PBE0-D3(BJ)/SMD//B3LYP-D4 gives the process HF + Si(NH2)(OSiH3)3 → SiF(NH2)(OSiH3)2 + SiH3(OH) in the aqueous phase (1 M in pure H2O, no dissociation, no explicit solvent waters) (remark: checked against only a few measurements; the continuum hydrates HF too weakly) a G(products) − G(reactants) at 25 °C of -30.6 kJ/mol.